Computed values

Formula, System, Functional, Remark, "Electron affinity (EA) based on the bulk conduction band edge, on the face with positive polarisation charge [eV]", "Electron affinity E_vac − E_C (bulk E_C, surface with negative bound polarization charge) [eV]"
free-standing (111) slab of polar orthorhombic (Pca21) HfO₂ with 5 cation layers, "polar axis c, with 1 × (O replaced by N on the positive face and H⁺ added on the negative face) per 45 Å² cell", one-shot HSE06 on r²SCAN+rVV10 orbitals and geometries, not checked against measurements; sensitive to the arrangement of H; the k-mesh can miss a band edge, 1.40, 1.03